Computed values

crystal  symmetry  system  method  remark  A_iso(²⁹Si) [MHz]  ²⁹Si dipolar hyperfine coupling T (A∥ = a_iso + 2T) [MHz]
4H-SiC  P63mc  vacancy of Si next to interstitial H, 4H polytype, charge 0, spin 3/2, on the hexagonal site of Si, about C3v symmetry, nucleus: Si with 4 C at 1.84 to 1.89 Å, 1.84 Å from the atom with the most spin, mean of 6 alike  r²SCAN on HSE06 geometries  a state with opposed spins is lower; not HSE06's ground state; the isotropic part lacks core polarization  10.9  0.15
α-quartz SiO2  P3221  P on Si's site next to interstitial F, charge +1, spin 1/2, about C1 symmetry, nucleus: Si with 4 O at 1.62 to 1.88 Å and 1 F at 1.64 Å, 1.88 Å from the atom with the most spin  PBEsol on HSE06 geometries  HSE06, which gave the structure, may spread the hole too far; the isotropic part lacks core polarization  16.8  -0.40
diamond cubic Si  -  Ag_Si-H_i complex, charge +1, spin 1/2, about C1 symmetry, nucleus: Si with 3 Si at 2.32 to 2.35 Å and 1 Ag at 2.52 Å, with the most spin  r²SCAN on HSE06 geometries  the isotropic part lacks core polarization  -112  -36.5
β-Si3N4  -  point defect Ti_Si, charge -2, spin 1, about Cs symmetry, nucleus: Si with 4 N at 1.63 to 1.76 Å, 3.0 Å from the atom with the most spin, mean of 2 alike  HSE06  the isotropic part lacks core polarization  -20.9  -0.86
sinoite (Si2N2O)  -  F_O-Va_Si complex, charge -2, spin 1/2, about C1 symmetry, nucleus: Si with 3 N at 1.63 to 1.79 Å and 1 O at 1.66 Å, 4.46 Å from the atom with the most spin  PBEsol on HSE06 geometries  the isotropic part lacks core polarization  -13.3  -1.83